Calculations on NbMoS4 (P-3m1) with r²SCAN+rVV10 yield a ρ of 4.666 g/cm³, a ⟨dNN⟩ of 2.439 Å, a lattice parameter a of 3.256 Å, a cell length c of 24.59 Å and a ⟨d⟩ from the S site to its 3 NNs of 2.439 Å.
With r²SCAN, we obtain for orthorhombic ordered MgSe₀.₁₂₅Te₀.₈₇₅ (#25) a mean atomic volume of 32.8 Å³/atom.
With vdW-DF, we obtain for WCoRu3 (Cm) (+1% uniaxial strain along [001], other dimensions held) a calculated bandgap of 0.00 eV.
With r²SCAN, we obtain for Cr3Si-type triniobium aluminide (-1% strain applied along the [001] axis) a mean atomic volume of 17.4 Å³/atom.
With HSE, we obtain for tetragonal Au2 Mo1 Nb2 (#139) a bulk modulus K of 211 GPa.
Calculations on triclinic C₁₄H₁₄NiO₁₆ (#2) with r²SCAN+rVV10 (remark: doubtful) yield a hole effective mass (harmonic mean over directions) of 8.125 mₑ.
Calculations on trigonal ordered Cd₀.₅Zn₀.₅S₀.₂₅Se₀.₇₅ (#156) with vdW-DF-C09 yield a calculated minimum vertical band gap of 0.873 eV.
Calculations on cubic Ge1 La3 N1 (#221) with PET-OMat-S (machine-learned potential) yield a min. optical phonon freq. at Γ (imag. as negative) of 76.50 cm⁻¹.
Calculations on monoclinic Hf2 Mo1 Se6 (#12) with HSE yield an electronic DOS in a window of about ±0.2 eV centered on the Fermi energy of 0.117 states/eV per atom, a spin polarization near the Fermi level of 88.19 % and a largest single-site spin moment (m_max) of 1.791 Bohr magnetons.
With rSCAN, we obtain for monoclinic Cu2 Se3 Si1 (#8) (Cm ordering, 50% unlike pairs) (remark: doubtful: it includes the strain energy of another functional's geometry) an energy relative to the Imm2 ordering of 95.30 meV per atom.
Calculations on tetragonal Cu2 Li1 Y2 (#127) (under 2 GPa pressure) with r²SCAN yield a mean atomic volume of 20.6 Å³/atom.
Calculations on ScTi3Bi2P2 (P3m1) with GGA-PBEsol yield an elastic tensor component C33 of 152.6 GPa, an elastic tensor component C44 of 89.90 GPa, a Poisson's ratio (Hill) of 0.324, a polycrystalline P-wave velocity of 4.662 km/s, a polycrystalline transverse sound velocity of 2.379 km/s and a θD from elastic constants of 297.1 K.